HgCd2Te2Se in Cmc21 | r²SCAN+rVV10 | density ρ: 6.45 g cm⁻³ | decomposition energy ΔEd (compound minus competing phases): 35 meV/atom | crystal binding energy relative to isolated atoms: 2.27 eV/atom
Li3 S4 Sb1 in Pmn2₁, #31 | r²SCAN+rVV10 | density ρ: 2.61 g cm⁻³ | decomposition energy ΔEd (compound minus competing phases): -22 meV/atom | crystal binding energy relative to isolated atoms: 3.48 eV/atom